bare Cu(111), reaction [CH3O3S]* + HfCp(NMe2)3 → NMe2* + [CH3O3S]Hf(C5H5)(NMe2)2* (HfCp(NMe2)3 = (cyclopentadienyl)tris(dimethylamido)hafnium) at a full inhibitor layer of methanesulfonic acid (bound by MeSO3H → CH3SO3* + ½ H2; 5.4 per nm²), less one molecule per cell,, 1.48 nm² cell by r2SCAN+rVV10 (remark: not checked against measurements; an unconfirmed saddle; the reference layer relaxed to a lower form) → transition-state energy (relative to the separated reactants) 0.61 eV, activation barrier (from the adsorbed state) 1.47 eV